Calculated properties

Ba3FeRhO6 (space group R-3c), at 600 K | r²SCAN+U | grain-interior phonon thermal conductivity parallel to a at 100 nm grain size: 1.6 W/mK | b-axis κ_ph within one 100 nm crystallite: 1.6 W/mK | c-axis lattice thermal conductivity of a single 100 nm grain: 3.4 W/mK
rhombohedral BrHN2Sr4 (space group #166), evaluated at temperature T = 300 K | DFT-r2SCAN | grain-interior phonon thermal conductivity parallel to a at 100 nm grain size: 4.2 W/mK | b-axis κ_ph within one 100 nm crystallite: 4.2 W/mK | c-axis lattice thermal conductivity of a single 100 nm grain: 0.98 W/mK
monoclinic Co3O14P4Sr (space group #14), evaluated at temperature T = 300 K | r²SCAN+U | grain-interior phonon thermal conductivity parallel to a at 100 nm grain size: 2.3 W/mK | b-axis κ_ph within one 100 nm crystallite: 2.1 W/mK | c-axis lattice thermal conductivity of a single 100 nm grain: 2.4 W/mK
rhombohedral Lu6O12W (space group #148), evaluated at temperature T = 300 K | DFT-r2SCAN | grain-interior phonon thermal conductivity parallel to a at 100 nm grain size: 2.5 W/mK | b-axis κ_ph within one 100 nm crystallite: 2.5 W/mK | c-axis lattice thermal conductivity of a single 100 nm grain: 3.3 W/mK
monoclinic CoF5Y (space group #15), evaluated at temperature T = 300 K | r²SCAN+U | grain-interior phonon thermal conductivity parallel to a at 100 nm grain size: 3.4 W/mK | b-axis κ_ph within one 100 nm crystallite: 1.9 W/mK | c-axis lattice thermal conductivity of a single 100 nm grain: 2.3 W/mK
monoclinic CdMg5O6 (space group #12), evaluated at temperature T = 600 K | DFT-r2SCAN | grain-interior phonon thermal conductivity parallel to a at 100 nm grain size: 3.7 W/mK | b-axis κ_ph within one 100 nm crystallite: 3.1 W/mK | c-axis lattice thermal conductivity of a single 100 nm grain: 3.9 W/mK
tetragonal CoGaO6Te (space group #102), evaluated at temperature T = 600 K | r²SCAN+U | grain-interior phonon thermal conductivity parallel to a at 100 nm grain size: 8.3 W/mK | b-axis κ_ph within one 100 nm crystallite: 8.3 W/mK | c-axis lattice thermal conductivity of a single 100 nm grain: 9.0 W/mK
Y2NiCoO6 (space group P21/c), at 600 K | r²SCAN+U | grain-interior phonon thermal conductivity parallel to a at 100 nm grain size: 3.0 W/mK | b-axis κ_ph within one 100 nm crystallite: 3.0 W/mK | c-axis lattice thermal conductivity of a single 100 nm grain: 3.3 W/mK
monoclinic Cs2Ge2S5 (space group #15), evaluated at temperature T = 300 K | r²SCAN+rVV10 | grain-interior phonon thermal conductivity parallel to a at 100 nm grain size: 0.36 W/mK | b-axis κ_ph within one 100 nm crystallite: 0.31 W/mK | c-axis lattice thermal conductivity of a single 100 nm grain: 0.35 W/mK
HfZr2Ni4Bi2Sb2 (space group I-42m), at 300 K | DFT-r2SCAN | grain-interior phonon thermal conductivity parallel to a at 100 nm grain size: 3.9 W/mK | b-axis κ_ph within one 100 nm crystallite: 3.9 W/mK | c-axis lattice thermal conductivity of a single 100 nm grain: 3.8 W/mK
GeP (space group R-3m), at 300 K | r²SCAN+rVV10 | grain-interior phonon thermal conductivity parallel to a at 100 nm grain size: 24 W/mK | b-axis κ_ph within one 100 nm crystallite: 24 W/mK | c-axis lattice thermal conductivity of a single 100 nm grain: 1.4 W/mK
X1-Er2O5Si, evaluated at temperature T = 600 K | DFT-r2SCAN | grain-interior phonon thermal conductivity parallel to a at 100 nm grain size: 1.3 W/mK | b-axis κ_ph within one 100 nm crystallite: 1.7 W/mK | c-axis lattice thermal conductivity of a single 100 nm grain: 1.7 W/mK
Sr2ZnP2 (space group Ibam), at 600 K | r²SCAN+rVV10 | grain-interior phonon thermal conductivity parallel to a at 100 nm grain size: 1.2 W/mK | b-axis κ_ph within one 100 nm crystallite: 0.98 W/mK | c-axis lattice thermal conductivity of a single 100 nm grain: 1.3 W/mK
monoclinic LiO12P4Yb (space group #15), evaluated at temperature T = 300 K | DFT-r2SCAN | grain-interior phonon thermal conductivity parallel to a at 100 nm grain size: 1.7 W/mK | b-axis κ_ph within one 100 nm crystallite: 1.8 W/mK | c-axis lattice thermal conductivity of a single 100 nm grain: 1.5 W/mK
monoclinic AgAs3Ge2 (space group #9), evaluated at temperature T = 600 K | DFT-r2SCAN (remark: metallic, and in good metals electrons carry most of the heat; the lattice part leaves out scattering by electrons, so may be too high) | grain-interior phonon thermal conductivity parallel to a at 100 nm grain size: 1.3 W/mK | b-axis κ_ph within one 100 nm crystallite: 1.1 W/mK | c-axis lattice thermal conductivity of a single 100 nm grain: 1.3 W/mK
rhombohedral Ca2O6TaW (space group #146), evaluated at temperature T = 300 K | r²SCAN+U | grain-interior phonon thermal conductivity parallel to a at 100 nm grain size: 2.9 W/mK | b-axis κ_ph within one 100 nm crystallite: 2.9 W/mK | c-axis lattice thermal conductivity of a single 100 nm grain: 2.2 W/mK
tetragonal Mg2MnO4Zn (space group #121), evaluated at temperature T = 300 K | r²SCAN+U | grain-interior phonon thermal conductivity parallel to a at 100 nm grain size: 22 W/mK | b-axis κ_ph within one 100 nm crystallite: 22 W/mK | c-axis lattice thermal conductivity of a single 100 nm grain: 14 W/mK
ZnMnF6 (space group P-31c), at 300 K | r²SCAN+U | grain-interior phonon thermal conductivity parallel to a at 100 nm grain size: 3.2 W/mK | b-axis κ_ph within one 100 nm crystallite: 3.2 W/mK | c-axis lattice thermal conductivity of a single 100 nm grain: 4.6 W/mK
ErTaO4 (space group P2/c), at 600 K | DFT-r2SCAN | grain-interior phonon thermal conductivity parallel to a at 100 nm grain size: 3.2 W/mK | b-axis κ_ph within one 100 nm crystallite: 2.2 W/mK | c-axis lattice thermal conductivity of a single 100 nm grain: 3.2 W/mK
rhombohedral Ac3Cs3Se8Th (space group #166), evaluated at temperature T = 300 K | r²SCAN+rVV10 | grain-interior phonon thermal conductivity parallel to a at 100 nm grain size: 1.1 W/mK | b-axis κ_ph within one 100 nm crystallite: 1.1 W/mK | c-axis lattice thermal conductivity of a single 100 nm grain: 0.61 W/mK
triclinic ordered CaZr0.5Ti0.5GeO5 (space group #2), evaluated at temperature T = 600 K | DFT-r2SCAN | grain-interior phonon thermal conductivity parallel to a at 100 nm grain size: 1.9 W/mK | b-axis κ_ph within one 100 nm crystallite: 2.0 W/mK | c-axis lattice thermal conductivity of a single 100 nm grain: 1.9 W/mK
calcite-type AlBO3 (space group #167), evaluated at temperature T = 600 K | DFT-r2SCAN | grain-interior phonon thermal conductivity parallel to a at 100 nm grain size: 16 W/mK | b-axis κ_ph within one 100 nm crystallite: 16 W/mK | c-axis lattice thermal conductivity of a single 100 nm grain: 14 W/mK
triclinic In4O12Sn3 (space group #1), evaluated at temperature T = 300 K | DFT-r2SCAN | grain-interior phonon thermal conductivity parallel to a at 100 nm grain size: 2.4 W/mK | b-axis κ_ph within one 100 nm crystallite: 2.3 W/mK | c-axis lattice thermal conductivity of a single 100 nm grain: 2.3 W/mK
TiGe2O6 (space group C2/c), at 300 K | DFT-r2SCAN | grain-interior phonon thermal conductivity parallel to a at 100 nm grain size: 2.3 W/mK | b-axis κ_ph within one 100 nm crystallite: 2.2 W/mK | c-axis lattice thermal conductivity of a single 100 nm grain: 4.3 W/mK
Ba2ZnSi2O7 (space group C2/c), at 600 K | DFT-r2SCAN | grain-interior phonon thermal conductivity parallel to a at 100 nm grain size: 1.8 W/mK | b-axis κ_ph within one 100 nm crystallite: 1.2 W/mK | c-axis lattice thermal conductivity of a single 100 nm grain: 1.8 W/mK
rhombohedral Li6O6U (space group #166), evaluated at temperature T = 300 K | DFT-r2SCAN | grain-interior phonon thermal conductivity parallel to a at 100 nm grain size: 7.0 W/mK | b-axis κ_ph within one 100 nm crystallite: 7.0 W/mK | c-axis lattice thermal conductivity of a single 100 nm grain: 6.4 W/mK
triclinic BCdLiO3 (space group #2), evaluated at temperature T = 600 K | DFT-r2SCAN | grain-interior phonon thermal conductivity parallel to a at 100 nm grain size: 2.2 W/mK | b-axis κ_ph within one 100 nm crystallite: 2.5 W/mK | c-axis lattice thermal conductivity of a single 100 nm grain: 1.8 W/mK
orthorhombic AlO4ScZn (space group #74), evaluated at temperature T = 600 K | DFT-r2SCAN | grain-interior phonon thermal conductivity parallel to a at 100 nm grain size: 4.9 W/mK | b-axis κ_ph within one 100 nm crystallite: 5.2 W/mK | c-axis lattice thermal conductivity of a single 100 nm grain: 4.7 W/mK
triclinic F6FeGe (space group #2), evaluated at temperature T = 600 K | r²SCAN+U | grain-interior phonon thermal conductivity parallel to a at 100 nm grain size: 2.1 W/mK | b-axis κ_ph within one 100 nm crystallite: 2.0 W/mK | c-axis lattice thermal conductivity of a single 100 nm grain: 2.3 W/mK
hexagonal InLa3NiS7 (space group #173), evaluated at temperature T = 600 K | DFT-r2SCAN | grain-interior phonon thermal conductivity parallel to a at 100 nm grain size: 0.56 W/mK | b-axis κ_ph within one 100 nm crystallite: 0.56 W/mK | c-axis lattice thermal conductivity of a single 100 nm grain: 0.81 W/mK
orthorhombic ordered BaHf0.75Ti0.25O3 (space group #38), evaluated at temperature T = 300 K | DFT-r2SCAN | grain-interior phonon thermal conductivity parallel to a at 100 nm grain size: 3.2 W/mK | b-axis κ_ph within one 100 nm crystallite: 5.0 W/mK | c-axis lattice thermal conductivity of a single 100 nm grain: 4.8 W/mK
monoclinic AgCuF4 (space group #14), evaluated at temperature T = 300 K | DFT-r2SCAN | grain-interior phonon thermal conductivity parallel to a at 100 nm grain size: 2.4 W/mK | b-axis κ_ph within one 100 nm crystallite: 2.0 W/mK | c-axis lattice thermal conductivity of a single 100 nm grain: 1.6 W/mK